DFT results

Rb2PoBr6 (I4/m) by SG4 → elastic stiffness c33 12.78 GPa, elastic stiffness c44 2.76 GPa, ν (Hill average) 0.306, longitudinal wave speed cL in a polycrystal 1.648 km/s, polycrystalline transverse sound velocity 0.871 km/s, Debye temperature from elastic constants 87.13 K
Y6O (P-31m) by PBEsol → elastic stiffness c33 99.84 GPa, elastic stiffness c44 29.76 GPa, ν (Hill average) 0.257, longitudinal wave speed cL in a polycrystal 4.395 km/s, polycrystalline transverse sound velocity 2.513 km/s, Debye temperature from elastic constants 279.2 K